First-principles data

Calculations on the CH₃CC adsorbate on Rh(111) with rev-vdW-DF2 yield a shortest bond from adsorbate C to surface Rh of 1.94 Å, a longest C-C bond length within the adsorbate of 1.50 Å and a C-H bond length within the adsorbate of 1.10 Å.